Computed values

Q: What does transition-state theory on r²SCAN+rVV10 give for the reaction AlMe3 → C3H8Al* + H* (by C-H scission; AlMe3 = trimethylaluminium) at a full inhibitor layer of aniline (bound by aniline → C6H6N* + ½ H2; 2.7 per nm²) on clean W(110) (cell footprint 1.48 nm², gas pressure set to 10 Pa) (remark: not checked against measurements; the inhibitors move aside, over an unknown barrier; with estimated vibrations)?
A: The log10(A / s⁻¹) for the reaction from the adsorbed state at 250 °C is 13.1.

Task: estimate the r²SCAN+rVV10 result for MoO2Cl2 adsorbed on a full inhibitor layer of octylphosphonic acid (bound by OctPO3H2 → PC8H18O3* + ½ H2; 5.0 per nm²), less one molecule per cell, on clean (100) surface of TiN (1.78 nm² surface unit cell) (remark: its electronic state is in doubt).
Answer: shortest distance from the molecule's Cl to an inhibitor's H 2.72 Å, Δz of the precursor's Mo from the undisturbed layer's top heavy atom, positive above it -1.1 Å and Bader charge of the adsorbate -0.35 e

Q: What does r²SCAN+rVV10 give for the reaction O-[C10H23Si]* + HfCl4 → O-HfCl3* + [C10H23Si]Cl at a full inhibitor layer of (dimethylamino)dimethyl(octyl)silane (bound by SiMe2(nOct)(NMe2) + H* → SiC10H23* + C2H7N; 2.8 per nm²), less one molecule per cell, on amorphous SiO2 with 4.1 OH per nm² (1.45 nm² cell) (remark: an unconfirmed saddle; one patch of a glass that a learned potential made; the reference layer relaxed to a lower form; the slab has a lower form)?
A: The Bader charge of the reacting O atom at the transition state is -1.55 e, the Bader charge of the reacting Si atom at the transition state is 2.82 e, the Bader charge of the reacting Hf atom at the transition state is 2.56 e and the Bader charge of the reacting Cl atom at the transition state is -0.66 e.

Task: estimate the transition-state theory on r²SCAN+rVV10 result for bis(ethylcyclopentadienyl)ruthenium adsorbed on a full inhibitor layer of butyltrihydroxysilane (bound by Si(nBu)(OH)3 → SiC4H11O3* + ½ H2; 5.4 per nm²) on clean Cu(111) (cell footprint 1.48 nm², gas pressure set to 10 Pa) (remark: not checked against measurements; the reference layer relaxed to a lower form; with estimated vibrations).
Answer: log10 θ<sub>eq</sub> of the intact molecule at 250 °C, neglecting reactions -10.0

Q: What does r²SCAN+rVV10 give for the reaction [C6H6N]H* + Ru(EtCp)2 → [C6H6N]Ru(EtCp)* + EtCpH (Ru(EtCp)2 = bis(ethylcyclopentadienyl)ruthenium) at a full inhibitor layer of aniline (bound by aniline → aniline*; 3.3 per nm²) on a-HfO<sub>2</sub> with 6.7 F/nm² (1.19 nm² surface unit cell) (remark: not checked against measurements; a spectator ligand has slipped on or left its metal; one patch of a glass that a learned potential made; the slab has a lower form)?
A: The final-state energy with products adsorbed, relative to reactants at infinite separation is 2.81 eV.

Task: estimate the transition-state theory on optB88-vdW//r²SCAN+rVV10 result for the reaction RuO4 → RuO3* + O* at a full inhibitor layer of butyltrihydroxysilane (bound by Si(nBu)(OH)3 → SiC4H11O3* + ½ H2; 5.1 per nm²), less one molecule per cell, on bare Ru(0001) (1.57 nm² cell, gas at 10 Pa) (remark: not checked against measurements; from a constrained structure, not a true saddle; the adsorbed precursor is ionized, so this holds only at about one per cell; the reference layer relaxed to a lower form; the top may be a constrained point on the way into the layer; with estimated vibrations).
Answer: log10(k/s⁻¹) from the adsorbed state at 250 °C 2.8